CsLiI2 (P4/nmm), +3% uniaxial strain along [001], other dimensions held / GW (G₀W₀@r²SCAN) / calculated VBM–CBM gap 5.5 eV
Rb$_4$LiH$_5$ (No. 166) / GW (G₀W₀@r²SCAN) / calculated VBM–CBM gap 5.1 eV
LuScTe$_2$BrCl (No. 25), +1.5% biaxial strain in the (001) plane / r²SCAN+rVV10 / elastic strain energy 4.544 meV/atom / mean in-plane stress σ$_∥$ (positive = tensile) 1.467 GPa
CaGeO$_3$ perovskite (No. 62), +1% uniaxial strain along [001], other dimensions held / HISS / calculated VBM–CBM gap 4.7 eV
BaRh$_2$Sn (No. 166) / PBEsol+DMFT / maximum PM-phase persistent d-shell moment 0.087 μB / largest instantaneous d-electron local moment 1.104 μB / effective mass enhancement 1.158
BeHg$_2$STe$_2$ (No. 186) / WC / calculated VBM–CBM gap 0.0 eV
MgYCu$_2$ (No. 194) / LDA / atomic volume 17 Å^3/atom
CoAl4 (R-3m) / r2SCAN / frequency of the lowest Γ-point optical mode (negative values denote imaginary frequencies) 98.97 cm^-1
MnFe (No. 59) / PBEsol / atomic volume 10 Å^3/atom
AgAlS2 (P3m1) / r2SCAN (remark: without LO-TO splitting) / highest-frequency Γ mode without LO–TO splitting 445 cm^-1
Cs$_3$Rb$_5$Te$_4$ (No. 6) / r2SCAN (remark: without LO-TO splitting) / highest-frequency Γ mode without LO–TO splitting 95 cm^-1
Ta$_3$NbN$_4$O$_4$ (No. 1) / r2SCAN / atomic volume 11 Å^3/atom
CsKMg$_2$SbAs (No. 44) / LDA / CBM effective mass 0.14 m_0
Zr3NiO (Cmcm), +1.5% biaxial strain in the (010) plane / r2SCAN / atomic volume 16 Å^3/atom
Li$_2$GaF$_5$ (No. 123) / r²SCAN+SOC (remark: doubtful) / hole effective mass m$_h$* harmonically averaged over directions 2.819 m_0
ScVO$_2$Br$_2$ (No. 25) / HSE06+D3(BJ) / net magnetization 0.3 μB per atom